First-principles data

Pd5GeSb in P63 / r²SCAN+rVV10 / total magnetic moment per atom 0.00 μB/atom